| Crystal | Space group | Case | Method | Remark | Surface energy per unit area [J/m2] |
|---|---|---|---|---|---|
| trigonal Cu₂Al₃(011̄1) surface | P3̄m1 | - | DFT-r2SCAN | - | 1.17 |
| tetragonal BeGeAs₂(111) surface | I4̄2d | - | DFT-r2SCAN | may be polar | 1.04 |
| tetragonal SrPd₄Sb₂(221) surface | P4₂/mnm | - | DFT-r2SCAN | - | 0.89 |
| cubic TaMnCo₄(311) surface | F4̄3m | - | DFT-r2SCAN | - | 2.67 |
| monoclinic strontium aluminate(102̄) surface | P2₁ | - | r2SCAN+rVV10 | - | 1.58 |
| rhombohedral Ho₃VO₆(0001) surface | R3̄ | - | DFT-r2SCAN | may be polar | 1.51 |
| tetragonal AgZn₂GaS₄(110) surface | I4̄2m | - | DFT-r2SCAN | - | 0.50 |
| tetragonal NaIn₂Ga(102) surface | P4/mmm | - | DFT-PBEsol | - | 0.43 |
| orthorhombic HgCdPCl(001) surface | Pmma | - | r2SCAN+rVV10 | - | 0.21 |
| LiGaSe2 | Pna21 | (010) surface | DFT-r2SCAN | - | 0.41 |
| CaNbO3 | Pnma | (101) surface | DFT-r2SCAN | - | 1.35 |
| trigonal Ti₃NbIn₂C₂(0001) surface | P3m1 | - | DFT-PBEsol | - | 1.86 |